{"formula": "Hf3Ru2Au4", "sg": "I4/mmm, tetragonal", "xc": "DFT (r2SCAN)", "maximum local magnetic moment [μ_B]": 0.30, "saturation magnetization [T]": 0.03, "abs(P(EF)) [%]": 19, "energy of the lowest non-ferromagnetic order relative to the ferromagnetic state [meV per magnetic atom]": 0.0}
{"formula": "Pr4Mg4H", "sg": "P4/mmm, tetragonal", "xc": "DFT (r2SCAN)", "remark": "4f moments left out; the magnetic order is undecided", "maximum local magnetic moment [μ_B]": 0.09, "saturation magnetization [T]": 0.01, "abs(P(EF)) [%]": 12, "energy of the lowest non-ferromagnetic order relative to the ferromagnetic state [meV per magnetic atom]": 3.9}
{"formula": "UGaSi", "sg": "Imma, orthorhombic", "xc": "DFT (r2SCAN)", "maximum local magnetic moment [μ_B]": 2.44, "saturation magnetization [T]": 0.00, "abs(P(EF)) [%]": 0.0, "energy of the lowest non-ferromagnetic order relative to the ferromagnetic state [meV per magnetic atom]": -18.2}
{"formula": "CsRh2Se2", "sg": "I4/mmm, tetragonal", "xc": "DFT (PBE)", "maximum local magnetic moment [μ_B]": 0.39, "saturation magnetization [T]": 0.09, "abs(P(EF)) [%]": 30, "energy of the lowest non-ferromagnetic order relative to the ferromagnetic state [meV per magnetic atom]": 0.0}
{"formula": "Np2NiC2", "sg": "I4/mmm", "xc": "DFT (r2SCAN)", "maximum local magnetic moment [μ_B]": 2.68, "saturation magnetization [T]": 0.91, "abs(P(EF)) [%]": 80, "energy of the lowest non-ferromagnetic order relative to the ferromagnetic state [meV per magnetic atom]": 23}
{"formula": "ZrMnFeSi2", "sg": "I-4m2, tetragonal", "xc": "DFT (r2SCAN)", "maximum local magnetic moment [μ_B]": 2.75, "saturation magnetization [T]": 0.78, "abs(P(EF)) [%]": 29, "energy of the lowest non-ferromagnetic order relative to the ferromagnetic state [meV per magnetic atom]": 57}
{"formula": "KTiS2", "sg": "R-3m", "xc": "DFT (PBE)", "maximum local magnetic moment [μ_B]": 0.74, "saturation magnetization [T]": 0.00, "abs(P(EF)) [%]": 0.0, "energy of the lowest non-ferromagnetic order relative to the ferromagnetic state [meV per magnetic atom]": -2}
{"formula": "Li2RhIr", "sg": "P-3m1, trigonal", "xc": "DFT (r2SCAN)", "remark": "the magnetic order is undecided", "maximum local magnetic moment [μ_B]": 0.35, "saturation magnetization [T]": 0.06, "abs(P(EF)) [%]": 13, "energy of the lowest non-ferromagnetic order relative to the ferromagnetic state [meV per magnetic atom]": 0.0}
{"formula": "CoTh2N3", "sg": "Immm, orthorhombic", "xc": "r²SCAN+rVV10", "maximum local magnetic moment [μ_B]": 0.39, "saturation magnetization [T]": 0.00, "abs(P(EF)) [%]": 0.0, "energy of the lowest non-ferromagnetic order relative to the ferromagnetic state [meV per magnetic atom]": -7}
{"formula": "SrTh3Ni4", "sg": "Pmmn, orthorhombic", "xc": "r²SCAN+rVV10", "maximum local magnetic moment [μ_B]": 0.06, "saturation magnetization [T]": 0.01, "abs(P(EF)) [%]": 1, "energy of the lowest non-ferromagnetic order relative to the ferromagnetic state [meV per magnetic atom]": 1}
{"formula": "Zr3Ga2", "sg": "P4/mbm", "xc": "DFT (r2SCAN)", "maximum local magnetic moment [μ_B]": 0.57, "saturation magnetization [T]": 0.00, "abs(P(EF)) [%]": 0.0, "energy of the lowest non-ferromagnetic order relative to the ferromagnetic state [meV per magnetic atom]": -34}
{"formula": "Sr2ScSn2", "sg": "Cmcm", "xc": "DFT (r2SCAN)", "remark": "the magnetic order is undecided", "maximum local magnetic moment [μ_B]": 0.50, "saturation magnetization [T]": 0.08, "abs(P(EF)) [%]": 57, "energy of the lowest non-ferromagnetic order relative to the ferromagnetic state [meV per magnetic atom]": 0.0}
{"formula": "Zr2CoAg2", "sg": "I4/mmm, tetragonal", "xc": "DFT-LDA", "remark": "the magnetic order is undecided", "maximum local magnetic moment [μ_B]": 0.37, "saturation magnetization [T]": 0.00, "abs(P(EF)) [%]": 0.0, "energy of the lowest non-ferromagnetic order relative to the ferromagnetic state [meV per magnetic atom]": 0.0}
{"formula": "half-Heusler MnPtSb", "xc": "DFT (r2SCAN)", "maximum local magnetic moment [μ_B]": 4.12, "saturation magnetization [T]": 0.81, "abs(P(EF)) [%]": 43, "energy of the lowest non-ferromagnetic order relative to the ferromagnetic state [meV per magnetic atom]": 125, "observed": "ordered moment = 4.02 μB (half-Heusler, for Mn, spin moment only, XMCD sum rules), saturation magnetisation = 0.691 T (bulk value, approximate)"}
{"formula": "EuNi2Sb2", "sg": "I4/mmm", "xc": "DFT (r2SCAN)", "maximum local magnetic moment [μ_B]": 6.84, "saturation magnetization [T]": 0.00, "abs(P(EF)) [%]": 0.0, "energy of the lowest non-ferromagnetic order relative to the ferromagnetic state [meV per magnetic atom]": -7}
{"formula": "ordered CrTe0.5Se0.5", "sg": "P4/mmm, tetragonal", "xc": "DFT (r2SCAN)", "maximum local magnetic moment [μ_B]": 3.81, "saturation magnetization [T]": 1.09, "abs(P(EF)) [%]": 100, "energy of the lowest non-ferromagnetic order relative to the ferromagnetic state [meV per magnetic atom]": 24}